Computed values

r²SCAN with HSE06 band edges run on β-AgVO3 (Cm), Tm on Ag's site, site 2a at 0.3 0 0.91 (remark: further charges may be stable) finished: unpaired electrons outside 4f shells (charge +2) = 0.00, unpaired electrons outside 4f shells (charge +1) = 1, unpaired electrons outside 4f shells (charge 0) = 2
r²SCAN run on C15 Cr2Nb(100) (Fd-3m, cubic), terminated by a half layer of Cr over Nb finished: outer atoms move out from slab middle (Cr) = -0.20 Å
r²SCAN run on AlFeLa3S7(10-10) (P63, hexagonal), terminated by a half layer of Fe over S, from the bulk band edges finished: ionization energy = 4.7 eV
DD-RSH-CAM run on ZnCd2MgSe4 (I-4, tetragonal), point defect V_{Zn} (remark: further charges may be stable) finished: transition level above valence band (+2/0) = 0.84 eV, transition level below conduction band (+2/0) = 2.01 eV, transition level above valence band (0/-2) = 1.36 eV, transition level below conduction band (0/-2) = 1.49 eV
r²SCAN+rVV10 with HSE06 band edges run on 3R-MoSeS (R3m), S on Mo's site finished: transition level above valence band (0/-1) = 0.63 eV, transition level below conduction band (0/-1) = 0.75 eV, transition level above valence band (-1/-2) = 1.15 eV, transition level below conduction band (-1/-2) = 0.23 eV
r²SCAN with HSE06 band edges run on Sr2BN2F (Pnma, orthorhombic), point defect Si_{B}, growth conditions giving the lowest defect formation energy finished: formation energy with Fermi level at valence band top (charge +1) = 1.38 eV, formation energy with Fermi level at valence band top (charge 0) = 2.61 eV, formation energy with Fermi level at valence band top (charge -1) = 4.54 eV, formation energy with Fermi level at valence band top (charge -2) = 8.32 eV, formation energy with Fermi level at valence band top (charge -3) = 12.71 eV
HSE run on Al4CO4 (aluminum tetraoxycarbide) (Cmc21, orthorhombic), point defect V_{Al}, 8b position, fractional coordinates 0.23, 0.34, 0.79 (remark: further charges may be stable) finished: transition level above valence band (+3/+2) = 0.62 eV, transition level below conduction band (+3/+2) = 4.56 eV, transition level above valence band (+2/+1) = 1.27 eV, transition level below conduction band (+2/+1) = 3.92 eV, transition level above valence band (+1/-2) = 2.38 eV, transition level below conduction band (+1/-2) = 2.80 eV
r²SCAN with HSE06 band edges run on ZnSr2O3 (Pnma, orthorhombic), point defect V_{O}, Wyckoff 4c, x = 0.17, y = 0.25, z = 0.77, in the chemical potential limit that most favors the defect (remark: further charges may be stable) finished: formation energy with Fermi level in mid gap = 1.02 eV
r²SCAN run on FeNi0.25Pd0.75 (P4/mmm, tetragonal), random solid solution finished: mixing energy = 17.0 meV/atom, interaction parameter = 0.181 eV per shared site, net spin moment = 1.76 μB/atom, density = 9.52 g/cm³, volume above Vegard's law = 0.6 %
r²SCAN run on marcasite iron ditelluride(010) (Pnnm, orthorhombic), terminated by Te over Fe finished: work function = 4.8 eV
r²SCAN+rVV10 run on AgIn3P2Se2 (P-4m2), (114) surface, ending in AgIn3P2Se2 over AgIn3P2Se2, from the bulk band edges finished: electron affinity = 4.9 eV
r²SCAN+rVV10 run on Zr2SbSe2 (R-3m, rhombohedral) finished: layer strain when freed = 0.0 %, layer spacing in the crystal = 9.64 Å, shortest contact between layers = 3.76 Å